* Q³ α-cristobalite SiO2(101) surface (4.9 SiOH nm⁻²), band of the skeletal bend at CH bonded to two C and Hf (the lower in wavenumber of 2 such; 2 modes per cell) at the reacting site before the step O-Hf(C5H5)(NMe2)(OH)* + H2O → O-Hf(C5H5)(OH)2* + HNMe2 (earlier: HfCp(NMe2)3 binds at O-H and loses NMe2 as HNMe2, then H2O replaces the grafted group's NMe2 with OH, releasing HNMe2), simulation cell of 1.6 nm²: DFT-PBEsol (remark: not checked against measurements; rough, from few k-points) integrated IR absorption intensity per cell, summed over both in-plane polarisations 2.6 km/mol